Computed values

Au1 O2 Sc2 (I4/mmm, #139) / r2SCAN / resistivity from phonons at 300 K (in the basal plane) 17.72 μΩ cm / resistivity from phonons at 300 K (along c) 1877 μΩ cm / electron-phonon coupling constant λ 0.482 / electrons' mean free path at 300 K 8.428 nm
Mo3 Ta4 W2 (P3̄m1, #164) / r2SCAN / resistivity from phonons at 300 K (in the basal plane) 5.763 μΩ cm / resistivity from phonons at 300 K (along c) 7.382 μΩ cm / electron-phonon coupling constant λ 0.284 / electrons' mean free path at 300 K 14.84 nm
Ga2 Ni1 Y1 (R3̄m, #166) / r2SCAN / resistivity from phonons at 300 K (in the basal plane) 19.07 μΩ cm / resistivity from phonons at 300 K (along c) 60.82 μΩ cm / electron-phonon coupling constant λ 0.449 / electrons' mean free path at 300 K 6.415 nm
Sn1 V3 (P4/mmm, #123) / r2SCAN / resistivity from phonons at 300 K (in the basal plane) 40.65 μΩ cm / resistivity from phonons at 300 K (along c) 50.41 μΩ cm / electron-phonon coupling constant λ 0.449 / electrons' mean free path at 300 K 3.414 nm [observed: Sn1 V3 (A15, Pm-3n): electron–phonon coupling constant 0.48]
TiTa2WN4 (P3m1) / PBEsol (remark: doubtful) / resistivity from phonons at 300 K (in the basal plane) 40.15 μΩ cm / resistivity from phonons at 300 K (along c) 365.6 μΩ cm / electron-phonon coupling constant λ 0.180 / electrons' mean free path at 300 K 8.028 nm
Cd2 In1 N1 (R3̄m, #166), on the lattice of Mg2InN / PBEsol / resistivity from phonons at 300 K (in the basal plane) 38.32 μΩ cm / resistivity from phonons at 300 K (along c) 103.0 μΩ cm / electron-phonon coupling constant λ 1.174 / electrons' mean free path at 300 K 4.711 nm
NbAl3 (P4/mmm) / PBEsol / resistivity from phonons at 300 K (in the basal plane) 12.54 μΩ cm / resistivity from phonons at 300 K (along c) 19.36 μΩ cm / electron-phonon coupling constant λ 0.449 / electrons' mean free path at 300 K 8.183 nm [observed: NbAl3 (I4/mmm): resistivity 49 μΩ cm (293 K)]
Y2SiTe (I41/amd) / r2SCAN (remark: doubtful) / resistivity from phonons at 300 K (in the basal plane) 50.16 μΩ cm / resistivity from phonons at 300 K (along c) 39.22 μΩ cm / electron-phonon coupling constant λ 0.106 / electrons' mean free path at 300 K 20.43 nm
Cu2 Ge4 Nb1 V1 (P4mm, #99) / PBEsol (remark: doubtful) / resistivity from phonons at 300 K (in the basal plane) 78.44 μΩ cm / resistivity from phonons at 300 K (along c) 90.98 μΩ cm / electron-phonon coupling constant λ 0.187 / electrons' mean free path at 300 K 6.720 nm
vanadium monophosphide (P6̄m2, #187) / PBEsol / resistivity from phonons at 300 K (in the basal plane) 34.96 μΩ cm / resistivity from phonons at 300 K (along c) 14.12 μΩ cm / electron-phonon coupling constant λ 0.159 / electrons' mean free path at 300 K 13.61 nm
Hf3CN2 (I4/mmm) / r2SCAN / resistivity from phonons at 300 K (in the basal plane) 11.23 μΩ cm / resistivity from phonons at 300 K (along c) 21.36 μΩ cm / electron-phonon coupling constant λ 0.492 / electrons' mean free path at 300 K 8.717 nm
Ag2 Au1 Zn1 (I4/mmm, #139) / r2SCAN / resistivity from phonons at 300 K (in the basal plane) 5.684 μΩ cm / resistivity from phonons at 300 K (along c) 5.564 μΩ cm / electron-phonon coupling constant λ 0.358 / electrons' mean free path at 300 K 16.09 nm